DFT results

* B2AsSb (R3m), +2.4% biaxial strain in the (0001) plane, other dimensions held: DFT (r2SCAN) energy relative to the unstrained cell 16.76 meV/atom, mean in-plane stress, positive in tension 6.686 GPa
* MgPb2SnS4 (No. 10), +2.4% [100] uniaxial strain: DFT (PBEsol) energy relative to the unstrained cell 2.491 meV/atom, uniaxial stress, positive in tension 1.424 GPa
* ordered MgZn0.5Cd0.5PtO4 (No. 44), +1% [010] uniaxial strain: DFT (r2SCAN) energy relative to the unstrained cell 0.814 meV/atom, uniaxial stress, positive in tension 2.270 GPa
* MgHg4Se4Te (I-4m2), +1.2% biaxial strain in the (001) plane: DFT (r2SCAN) energy relative to the unstrained cell 1.010 meV/atom, mean in-plane stress, positive in tension 0.446 GPa
* ordered Mg0.5Zn0.5O (No. 115), -2% (001) biaxial strain: DFT (r2SCAN) energy relative to the unstrained cell 3.636 meV/atom, mean in-plane stress, positive in tension -2.538 GPa
* ordered GaP0.4As0.4Sb0.2 (No. 160), -0.5% (10-10) biaxial strain: GFN1-xTB (tight binding) energy relative to the unstrained cell 0.353 meV/atom, mean in-plane stress, positive in tension -0.527 GPa
* ordered Cd0.25Hg0.5Zn0.25S (No. 8), -1.5% [100] uniaxial strain: PET-OMat-S (machine-learned potential) energy relative to the unstrained cell 1.247 meV/atom, uniaxial stress, positive in tension -1.061 GPa
* Ga2AlAs3 (No. 119), +1% (001) biaxial strain: GFN1-xTB (tight binding) energy relative to the unstrained cell 1.133 meV/atom, mean in-plane stress, positive in tension 0.766 GPa
* Ge2N2O (No. 36), +1.6% (001) biaxial strain: DFT (r2SCAN) energy relative to the unstrained cell 4.778 meV/atom, mean in-plane stress, positive in tension 3.481 GPa
* ordered In0.4Al0.6P0.8Sb0.2 (No. 160), -1% (11-20) biaxial strain: r2SCAN+D3(BJ) energy relative to the unstrained cell 2.299 meV/atom, mean in-plane stress, positive in tension -1.542 GPa
* calcium telluride (No. 194), +0.5% [1-100] uniaxial strain: PET-OMat-S+D3(BJ) (machine-learned potential) energy relative to the unstrained cell 0.129 meV/atom, uniaxial stress, positive in tension 0.261 GPa
* LaNb2Ru3 (No. 123), +0.8% (100) biaxial strain: SevenNet-0 (machine-learned potential) energy relative to the unstrained cell 0.957 meV/atom, mean in-plane stress, positive in tension 1.070 GPa
* Pt8NiPd (No. 83), +0.8% (001) biaxial strain: EAM (force field) energy relative to the unstrained cell 1.369 meV/atom, mean in-plane stress, positive in tension 1.850 GPa
* zinc-blende CdSe (F-43m), -3% biaxial strain in the (111) plane: DFT (LDA) energy relative to the unstrained cell 14.96 meV/atom, mean in-plane stress, positive in tension -2.892 GPa
* Pb2Ti3O8 (No. 12), +1.5% (010) biaxial strain: DFT (LDA) energy relative to the unstrained cell 3.034 meV/atom, mean in-plane stress, positive in tension 2.400 GPa
* B4P3Sb (No. 156), +0.5% [1-100] uniaxial strain: PBEsol+D3(BJ) energy relative to the unstrained cell 0.291 meV/atom, uniaxial stress, positive in tension 1.411 GPa